Y3Cu2Zn4 (C2/m) was studied in r2SCAN, where its colour CIELAB (L*) equals 86, its colour CIELAB (a*) equals -4, its colour CIELAB (b*) equals 26 and its colour CIELAB (C*) equals 27. Within r2SCAN, CrAl7 (Fm-3m) is found to have a colour CIELAB (L*) of 90, a colour CIELAB (a*) of -2, a colour CIELAB (b*) of 4 and a colour CIELAB (C*) of 4. NiPtCuIn (No. 216) was studied in r2SCAN, where its colour CIELAB (L*) equals 80, its colour CIELAB (a*) equals -1, its colour CIELAB (b*) equals 3 and its colour CIELAB (C*) equals 3. ScRh4ZnAl2 (No. 123) was studied in r2SCAN, where its colour CIELAB (L*) equals 77, its colour CIELAB (a*) equals -5, its colour CIELAB (b*) equals 6 and its colour CIELAB (C*) equals 8. Within r2SCAN, Sc2IrAl (P4/mmm) is found to have a colour CIELAB (L*) of 78, a colour CIELAB (a*) of 0.00, a colour CIELAB (b*) of 2 and a colour CIELAB (C*) of 2. HfZr2N3 (No. 71) was studied in r2SCAN, where its colour CIELAB (L*) equals 97, its colour CIELAB (a*) equals -2, its colour CIELAB (b*) equals 7 and its colour CIELAB (C*) equals 8. Within r2SCAN, TiNbSi2Sb2 (No. 99) is found to have a colour CIELAB (L*) of 77, a colour CIELAB (a*) of -3, a colour CIELAB (b*) of -3 and a colour CIELAB (C*) of 4. Within r2SCAN, LaPd2AsP (No. 129) is found to have a colour CIELAB (L*) of 71, a colour CIELAB (a*) of -1, a colour CIELAB (b*) of -1 and a colour CIELAB (C*) of 2.